Simulation summary

formula; symmetry; functional; result
ScAlP2; P3m1, No. 156; WC; V/N 23.0 Å^3/atom
SrCaNCl; R3m, No. 160; DFT-r2SCAN; ⟨ε_∞⟩ 4.284